First-principles data

With RPBE//r²SCAN+rVV10, we obtain for the ligand transfer O* + SOCl2 → O-SOCl* + Cl*, which hands Cl to a top Si atom (originally bonded to 4 O) on amorphous SiO2 with 1.4 free OH per nm² (1.45 nm² cell) (remark: not checked against measurements; one patch of a glass that a learned potential made; the site is in a strained three-membered ring; the surface is metastable, as it has a lower form) an adsorption energy before reaction (negative if bound) of 0.12 eV and a ΔE from the separated reactants to the product of -0.14 eV. With harmonic transition-state theory on RPBE//rev-vdW-DF2, we obtain for the reaction of adsorbed TaBr2 with adsorbed H to form adsorbed TaBr and adsorbed HBr on the Al-terminated (110) facet of Al3Ta a log10 of the forward rate constant in s⁻¹ at 200 °C, per site at unit coverages of -4.1, a log10 of the forward rate constant in s⁻¹ at 300 °C, per site at unit coverages of -1.0, a log10 of the forward rate constant in s⁻¹ at 400 °C, per site at unit coverages of 1.2 and a log₁₀(k_−1/s⁻¹), reverse step, per site with θ = 1 for each reacting adsorbate, T = 300 °C of 11.5. Calculations on cyclo[CCCHCHCH] adsorbed on Ni/Si-terminated NiSi(111) precovered with 13.0 Si per nm² (1.16 nm² cell) with rev-vdW-DF2 yield a minimum adsorbate–surface C–Si distance of 1.86 Å, a d_max(C-C) within the adsorbate of 1.51 Å and a length of the C–H bond in the adsorbed state of 1.09 Å. Calculations on layered hexagonal (held flat) Al0.67Sc0.33N with B on 16.7% of the cation sites (clamped to the wurtzite phase's (0001) plane at +1% biaxial strain, one quasi-random Al24Sc16B8N48 cell) with r²SCAN+rVV10 (remark: not checked against measurements) yield an energy relative to the wz film of 179.3 meV per formula unit. With rev-vdW-DF2//r²SCAN+rVV10, we obtain for (cyclopentadienyl)tris(dimethylamido)hafnium adsorbed on a full inhibitor layer of butylamine (bound by BuNH2 → C4H10N* + ½ H2; 6.1 per nm²) on bare W(110) (1.48 nm² cell) (remark: not checked against measurements) a molecular E_ads, negative for exothermic adsorption of -0.53 eV. With r²SCAN-D4//ωB97X-D3(BJ), we obtain for the gas-phase dissociative ionization e⁻ + Co(CO)2(NO)(NH3) → Co(CO)2(NH3)⁺ + NO + 2 e⁻ (remark: not checked against measurements) a thermodynamic threshold (T = 0 K) of 8.92 eV. With LAK on r²SCAN geometries, we obtain for an In atom (bonded to 6 O at 2.11 to 2.35 Å) in amorphous InGaZnO_x (In/Ga/Zn molar ratio 5/1/3) (defect-free, quenched sample 2) (remark: such values missed their lab check, which had only other elements; a learned potential made the glass; the sign means little, as η is near 1) a C_Q (e²qQ/h) of ¹¹⁵In of 125 MHz. Calculations on the reactant complex of the gas-phase reaction Si(CH3)2(N(CH3)2)2 + SiH3NHSiH3 → Si(CH3)2(N(CH3)2)(N(SiH3)2) + HN(CH3)2 (singlet; second reactant: a molecular model of an imide bridge; surface modeled: silicon nitride) with ωB97X-D3(BJ) yield a distance between the H and N atoms that become bonded in the reaction of 2.00 Å and a H-N Mayer bond order (bond formed by the reaction) of 0.07. Calculations on the aqueous reaction of water with the B2O3 model cluster B(OH)2-OB(OH)2 that breaks the B–O bond (3 further explicit waters, in pure water, associative path) with r²SCAN-D4/SMD//B3LYP-D4 (remark: this method missed its lab check) yield a free energy of the product complex with respect to the isolated reactants at 25 °C of -0.5 kJ/mol. Calculations on Ce-doped polar orthorhombic Hf0.5Zr0.5O2 (Pca2₁) with Ce on 6.25% of cation sites ((111) film at -1% biaxial strain, one quasi-random Hf15Zr15Ce2O64 cell, uniform polarization reversal through the tetragonal structure) with r²SCAN+rVV10 yield a transition-state cell volume normalized per cation site of 33.74 Å3 and a theoretical band gap Eg (at the transition state) of 2.65 eV. Calculations on As-site Bi at the (111) ISF in gallium arsenide (GaAs) [F-43m] (charge 0, relative to its site in the bulk) with HSE06 on r²SCAN geometries (VASP) (remark: not checked against measurements) yield a site energy at 0.4 Å from the fault center toward the anion face (hexagonal stacking) of -0.031 eV and a segregation energy in a hexagonally stacked layer 2.9 Å from the fault centre towards the cation face of -0.025 eV. Calculations on an ordered monolayer of the sulfonic acid C8H18O3S (R-SO3H → RSO3* + ½ H2, R = octyl) on adsorbate-free Co(0001) surface (3.81 molecules per nm², 1 per cell) with r²SCAN+rVV10 on rev-vdW-DF2 geometries (remark: not checked against measurements; uncertain by about 0.2 μB) yield a change in spin moment of the ferromagnetic slab upon adsorption of 0.4 μB per molecule. Calculations on lithium copper phosphide (LiCu2P2) [I4/mmm] (r2SCAN structure) with PBEsol yield a ρλ along the a axis at constant λ of 17.5 ×10⁻¹⁶ Ω m², a ρ₀λ product along c (constant mean free path approximation) of 16.7 ×10⁻¹⁶ Ω m² and a ρλ product (constant mean free path, from the direction-averaged conductivity) of 17.2 ×10⁻¹⁶ Ω m². With DLPNO-CCSD(T)/CBS//B3LYP-D4 plus ωB97M-V/SMD solvation with no outer waters, we obtain for the ligand exchange [NbO(OH)3(H2O)2] + C2H2O4 → [NbO(C2O4)(OH)(H2O)2] + 2 H2O in water (ligand, in any protonation state: oxalate) (remark: not checked against measurements, and ωB97M-V/SMD's mean absolute error on binding constants is 8.1 log units) a log Keq at 25 °C of 9.8. Calculations on a Ga atom (bonded to 4 O; 3.78 Å from the defect) at an O vacancy holding two H (charge 0; as two H on metals; the missing O was bonded to 3 Zn; nearest metals Zn at 1.6 Å, Zn at 2.1 Å, Zn at 2.3 Å, Zn at 3.1 Å and In at 3.7 Å) in amorphous InGaZnO4 (cooled at 270 K/ps) with HSE06 on r²SCAN geometries (remark: such values missed their lab check; a learned potential made the glass) yield a ⁷¹Ga QCC (C_Q) of 27.8 MHz. Calculations on a (001)-oriented ferroelectric KNbO3 film (P4mm) sandwiched between short-circuited TiC(001) electrodes (17 cation planes thick, ending in KO, rock-salt TiC strained to fit the film, abrupt single-domain model) with PBEsol on r²SCAN+rVV10 geometries (remark: not checked against measurements; the electrode is strained by up to 8.1%; sensitive to the k-mesh; carriers spilled into the film in r2SCAN+rVV10, so barriers and fields reflect a pinned band edge, not the interface) yield an Ez in the film (+z along the out-of-plane polarization) of -2.0 MV/cm.